Simulation summary

At the PBEsol level, Hg9Li (Pmmm) (on the lattice of Ag9Li) (remark: doubtful) shows an average DOS within approximately ±0.2 eV of the Fermi level of 0.302 states/eV per atom.
According to LDA, Ca₂SnBiO₆ (calcium tin bismuth oxide) (R3) has an average DOS within approximately ±0.2 eV of the Fermi level of 0.270 states/eV per atom.
According to r²SCAN+rVV10, InGaAsSb (P4/mmm) has an average DOS within approximately ±0.2 eV of the Fermi level of 0.535 states/eV per atom and a mean magnitude of the group velocity on the Fermi surface of 8.293 10⁵ m/s.
At the PBEsol level, TiPdNiAl intermetallic (P6̄m2) shows an average DOS within approximately ±0.2 eV of the Fermi level of 0.732 states/eV per atom.